{"compound": "ZrAl3-type Pd3Tl", "system": "(112) face", "method": "r2SCAN", "vacuum work function [eV]": 4.48}
{"compound": "NaLi6Au5 intermetallic", "space_group": "Immm", "system": "(101) face", "method": "r2SCAN", "vacuum work function [eV]": 2.86}
{"compound": "Zr8C3O2", "space_group": "C2/m", "system": "(310) surface", "method": "r2SCAN", "vacuum work function [eV]": 3.09}
{"compound": "Y12Ni6Tl intermetallic", "space_group": "Im-3", "system": "(321) face", "method": "r2SCAN", "vacuum work function [eV]": 3.27}
{"compound": "Ta2Be3 intermetallic", "space_group": "Cmcm", "system": "(131) face", "method": "r2SCAN", "vacuum work function [eV]": 4.70}
{"compound": "Eu2Zn2As3", "space_group": "C2/m", "system": "(10-1) surface", "method": "r²SCAN+rVV10", "vacuum work function [eV]": 3.97}
{"compound": "Hf3TaRu4", "space_group": "Im-3m", "system": "(100) surface", "method": "r2SCAN", "vacuum work function [eV]": 3.55}
{"compound": "Ho2Cu2Zn intermetallic", "space_group": "P4/mbm", "system": "(301) face", "method": "r2SCAN", "vacuum work function [eV]": 3.36}
{"compound": "yttrium hexaboride", "space_group": "Pm-3m", "system": "(211) face", "method": "r2SCAN", "vacuum work function [eV]": 4.41, "observed": "YB6 (Pm-3m): work function = 2.2 eV"}
{"compound": "HfNi6Si4 (hafnium nickel silicide)", "space_group": "R-3m", "system": "(02-21) face", "method": "r2SCAN", "vacuum work function [eV]": 4.66}
{"compound": "Zr8In4CN3", "space_group": "P-3m1", "system": "(10-10) face", "method": "r2SCAN", "vacuum work function [eV]": 3.71}
{"compound": "Ir5ZnGa4 intermetallic", "space_group": "P4/mmm", "system": "(110) face", "method": "r2SCAN", "vacuum work function [eV]": 5.05}
{"compound": "TaVB4", "space_group": "P6/mmm", "system": "(10-12) surface", "method": "r²SCAN+rVV10", "vacuum work function [eV]": 4.63}
{"compound": "V3B4", "space_group": "Immm", "system": "(015) surface", "method": "r2SCAN", "vacuum work function [eV]": 4.73}
{"compound": "Sc3Si (scandium silicide)", "space_group": "P42/n", "system": "(310) face", "method": "r2SCAN", "vacuum work function [eV]": 3.24}
{"compound": "L10 CrPt", "system": "(101) face", "method": "r2SCAN", "vacuum work function [eV]": 4.73}
{"compound": "orthorhombic molybdenum nickel boride", "system": "(112) face, spin polarization neglected", "method": "PBEsol", "vacuum work function [eV]": 4.97}
{"compound": "ZrTi2Ge (zirconium titanium germanide)", "space_group": "P42/n", "system": "(111) face", "method": "r²SCAN+rVV10", "vacuum work function [eV]": 3.68}
{"compound": "Sc4SbS3", "space_group": "P63/mmc", "system": "(10-12) surface", "method": "r2SCAN", "vacuum work function [eV]": 3.65}
{"compound": "ZrZnGa2 intermetallic", "space_group": "P4/mmm", "system": "(212) face", "method": "r2SCAN", "vacuum work function [eV]": 4.14}
{"compound": "ordered Zr0.5Ti0.5B2", "space_group": "P6/mmm", "system": "(10-13) face", "method": "r²SCAN+rVV10", "vacuum work function [eV]": 4.16}
{"compound": "Mg6Cu2In intermetallic", "space_group": "Immm", "system": "(011) face", "method": "LDA", "vacuum work function [eV]": 4.15}
{"compound": "Fe4Co5 intermetallic", "space_group": "I4/mmm", "system": "(211) face", "method": "r2SCAN", "vacuum work function [eV]": 4.39}
{"compound": "BaAg3Cd2 intermetallic", "space_group": "P6/mmm", "system": "(10-10) face", "method": "r2SCAN", "vacuum work function [eV]": 2.59}
{"compound": "Tb5Se6 (terbium selenide)", "space_group": "C2/m", "system": "(101) face", "method": "r²SCAN+rVV10", "vacuum work function [eV]": 2.96}
{"compound": "Y3CuSn2", "space_group": "Pnma", "system": "(101) surface", "method": "r²SCAN+rVV10", "vacuum work function [eV]": 3.06}
{"compound": "LaNi3B (lanthanum nickel boride)", "space_group": "Imma", "system": "(011) face, spin polarization neglected", "method": "r2SCAN", "vacuum work function [eV]": 3.03}
{"compound": "HfVGe (hafnium vanadium germanide)", "space_group": "I4/mmm", "system": "(001) face", "method": "r2SCAN", "vacuum work function [eV]": 3.14}
{"compound": "Nb8Rh", "space_group": "I4/mmm", "system": "(301) surface", "method": "r2SCAN", "vacuum work function [eV]": 4.43}
{"compound": "Zr3Pd4 intermetallic", "space_group": "R-3", "system": "(3-2-12) face", "method": "r²SCAN+rVV10", "vacuum work function [eV]": 4.12}
{"compound": "ScGeO", "space_group": "P4/nmm", "system": "(101) surface", "method": "r2SCAN", "vacuum work function [eV]": 4.30}
{"compound": "CaMgPd", "space_group": "Pnma", "system": "(112) surface", "method": "r²SCAN+rVV10", "vacuum work function [eV]": 3.43}